bare (100) face of W, recoil ejection of W from the surface, kick 25° from the outward normal at a random open azimuth to the W atom, which has 9 W-W bonds to the surface and is outermost, 0.80 nm² cell at 0 K, one trajectory after a recoil of 13.4 eV
functional: r2SCAN molecular dynamics
site-projected magnetic moment of the W (atomic spheres) at 153.09 fs: 4.20 μB
site-projected magnetic moment of the W (atomic spheres) at 194.86 fs: 4.38 μB
site-projected magnetic moment of the W (atomic spheres) at 251.62 fs: 4.51 μB
site-projected magnetic moment of the W (atomic spheres) at 319.02 fs: 4.56 μB